GGA-PBEsol run on CuIn2 (P4/mmm, #123) finished: volume = 20.7 Å³ per atom
LDA run on Ga2Se3S2 (Cm, #8) finished: volume = 21.9 Å³ per atom